Simulation summary

(110) SnAuCa4N2 surface (Amm2, #38), 7.1 Å film | DFT (r2SCAN) | E_surf: 1.03 J/m2
(110) Ni4Pt surface (I4/m, #87), 4.0 Å film | EAM (force field) | E_surf: 2.42 J/m2